Calculations on BaGaZn in No. 44 with r2SCAN+rVV10 yield a volumetric mass density of 5.92 g cm⁻³, an energy relative to competing phases of 37 meV atom⁻¹, an atomisation energy per atom of 2.69 eV per atom and a DOS at the Fermi level of 0.47 per eV per atom.
Calculations on Ag2ZnGeS4 in I-42m with r²SCAN yield a volumetric mass density of 4.67 g cm⁻³, an energy relative to competing phases of 30 meV atom⁻¹ and an atomisation energy per atom of 3.32 eV per atom. In the lab, Ag2ZnGeS4 (tetragonal) shows a density of 4.6799 g/cm³ (calculated from X-ray lattice parameters).
With r2SCAN+rVV10, we obtain for Ba2Li7 in No. 12 (no spin) a volumetric mass density of 1.91 g cm⁻³, an atomisation energy per atom of 1.73 eV per atom and a DOS at the Fermi level of 0.659 per eV per atom.
With r²SCAN, we obtain for GeTeZr2 in No. 194 a volumetric mass density of 6.71 g cm⁻³, an energy relative to competing phases of 214 meV atom⁻¹, an atomisation energy per atom of 5.16 eV per atom and a DOS at the Fermi level of 0.55 per eV per atom.
With r2SCAN+rVV10, we obtain for anti-K2NiF4-type Ca4OP2 a volumetric mass density of 2.64 g cm⁻³ and an atomisation energy per atom of 4.62 eV per atom.
With r²SCAN, we obtain for Fe6Ga6Y in No. 71 a volumetric mass density of 7.57 g cm⁻³, an energy relative to competing phases of -4 meV atom⁻¹, an atomisation energy per atom of 4.06 eV per atom and a DOS at the Fermi level of 0.42 per eV per atom.
Calculations on F6SrU in No. 225 with r2SCAN+rVV10 yield a volumetric mass density of 3.78 g cm⁻³, an energy relative to competing phases of 142 meV atom⁻¹ and an atomisation energy per atom of 5.67 eV per atom.
With r2SCAN+rVV10, we obtain for Sr in Fm-3m a volumetric mass density of 2.59 g cm⁻³, an energy relative to competing phases of 10 meV atom⁻¹, an atomisation energy per atom of 1.94 eV per atom and a DOS at the Fermi level of 0.69 per eV per atom. In experiments on it, the density is 2.6 g/cm³ (α, 300 K) and the cohesive energy is 39.1 kcal/mol, or 1.7 eV per atom (298 K).
With r2SCAN+rVV10, we obtain for Mg23ReTe32Zn8 in No. 111 a volumetric mass density of 4.34 g cm⁻³, an energy relative to competing phases of 74 meV atom⁻¹, an atomisation energy per atom of 3.04 eV per atom and a DOS at the Fermi level of 0.00 per eV per atom.
Calculations on ordered TiGe1.5Si0.5 in No. 20 with r²SCAN yield a volumetric mass density of 6.16 g cm⁻³, an energy relative to competing phases of 77 meV atom⁻¹, an atomisation energy per atom of 4.69 eV per atom and a DOS at the Fermi level of 0.35 per eV per atom.
Calculations on AsCuGeTe in No. 29 with r²SCAN yield a volumetric mass density of 5.79 g cm⁻³, an energy relative to competing phases of 26 meV atom⁻¹ and an atomisation energy per atom of 3.30 eV per atom.
Calculations on Cu7ReS8Se4Sn4 in No. 1 with r²SCAN yield a volumetric mass density of 5.38 g cm⁻³, an energy relative to competing phases of 128 meV atom⁻¹, an atomisation energy per atom of 3.69 eV per atom and a DOS at the Fermi level of 0.28 per eV per atom.